Computed values

When a (010)-oriented surface of SrHOBr (space group #12) (film thickness 4.2 Å) is calculated with r2SCAN meta-GGA, the electron affinity χ is 1.44 eV.

We ran HSE06 hybrid DFT on P substituting for N (next to 1 Ti and 5 Zr) in ordered Zr0.75Ti0.25N (space group #2) (sublattice concentration 1/16) and found that its DOS near E_F (about ±0.4 eV) is 0.324 states/eV per atom.

When Sn2HfS2Te4 (space group #8) is calculated with r2SCAN+D3(BJ) (remark: doubtful: it includes the strain energy of another functional's geometry), the heat of formation is -0.57 eV atom⁻¹.

We ran HISS on a (11-20)-oriented surface of Ga4BAs4Sb (space group #160) (film thickness 3.9 Å) and found that its calculated band gap is 2.31 eV.